We ran SevenNet-l3i5 (machine-learned potential) on Mg2Sn2STe3 (space group Pmmm, orthorhombic) (+1.5% biaxial strain in the (001) plane) and found that its energy relative to the unstrained structure is 3.278 meV per atom and its direction-averaged in-plane stress σip (positive for tension) is 1.253 GPa.

We ran DFT (PBEsol) on zinc-blende ZnS (space group F-43m) (+1% biaxial strain in the (111) plane) and found that its energy relative to the unstrained structure is 1.685 meV per atom.

When SnSi3Ge4 (space group Pmm2, orthorhombic) (-4.5% biaxial strain in the (001) plane) is calculated with GFN1-xTB (tight binding), the energy relative to the unstrained structure is 33.58 meV per atom and the direction-averaged in-plane stress σip (positive for tension) is -5.049 GPa.

When MgAg2 (space group Immm) (-2.25% uniaxial strain along [001], other dimensions held) is calculated with PET-MAD-S 1.6 (machine-learned potential), the energy relative to the unstrained structure is 3.127 meV per atom and the tension-positive uniaxial stress is -2.625 GPa.

We ran GFN1-xTB (tight binding) on In2GaAl3P6 (space group Cm) (+2% uniaxial strain along [010]) and found that its energy relative to the unstrained structure is 2.410 meV per atom and its tension-positive uniaxial stress is 1.659 GPa.

When NbSi2C3 (space group I-4m2, tetragonal) (-2% uniaxial strain along [001]) is calculated with PET-OMat-S (machine-learned potential), the energy relative to the unstrained structure is 3.319 meV per atom and the tension-positive uniaxial stress is -4.473 GPa.

We ran DFT-LDA on W3MoS8 (space group Pmm2) (-3.6% biaxial strain in the (010) plane, other dimensions held) and found that its energy relative to the unstrained structure is 47.07 meV per atom and its direction-averaged in-plane stress σip (positive for tension) is -13.44 GPa.

When Ti2CuAl (space group P4/mmm, tetragonal) (-1% biaxial strain in the (001) plane) is calculated with PET-OMAD-S (machine-learned potential), the energy relative to the unstrained structure is 0.884 meV per atom and the direction-averaged in-plane stress σip (positive for tension) is -0.833 GPa.

We ran PET-OMat-S (machine-learned potential) on TaCrMo2N4 (space group P-6m2, hexagonal) (-0.75% uniaxial strain along [11-20]) and found that its energy relative to the unstrained structure is 0.826 meV per atom and its tension-positive uniaxial stress is -3.617 GPa.

When HfNbTi2O8 (space group Cm, monoclinic) (+1.5% biaxial strain in the (001) plane) is calculated with DFT (PBEsol), the energy relative to the unstrained structure is 5.607 meV per atom and the direction-averaged in-plane stress σip (positive for tension) is 4.846 GPa.

When Zn3S2Te (space group P3m1) (+2% biaxial strain in the (0001) plane) is calculated with Stillinger-Weber (force field), the energy relative to the unstrained structure is 11.31 meV per atom and the direction-averaged in-plane stress σip (positive for tension) is 3.808 GPa.

When TiCl4 (space group P2/c, monoclinic) (-2.4% biaxial strain in the (001) plane, other dimensions held) is calculated with PET-MAD-S 1.6+D3(BJ) (machine-learned potential), the energy relative to the unstrained structure is 3.069 meV per atom and the direction-averaged in-plane stress σip (positive for tension) is -0.921 GPa.

We ran DFT (PBE) on AlInGa4As6 (space group Cm, monoclinic) (+3.6% biaxial strain in the (001) plane, other dimensions held) and found that its energy relative to the unstrained structure is 26.99 meV per atom and its direction-averaged in-plane stress σip (positive for tension) is 4.373 GPa.

We ran DFT (r2SCAN) on zinc-blende AlP (space group F-43m) (-1.6% uniaxial strain along [110]) and found that its energy relative to the unstrained structure is 2.295 meV per atom and its tension-positive uniaxial stress is -2.252 GPa.

We ran PET-OMat-S (machine-learned potential) on Sc3InN4 (space group C2/m, monoclinic) (-1.5% uniaxial strain along [001]) and found that its energy relative to the unstrained structure is 2.735 meV per atom and its tension-positive uniaxial stress is -4.877 GPa.

When a freestanding sheet of Hf3VSe8 (-1.6% biaxial strain in its plane) is calculated with PET-OMAD-S (machine-learned potential), the energy relative to the unstrained structure is 4.307 meV per atom and the avg. in-plane σ2D (tension > 0) is -1.180 N/m.